We ran r²SCAN on Ca$_2$PbTiO$_6$ (space group P2$_1$/c, monoclinic) and found that its volume is 12.3 Å³ per atom.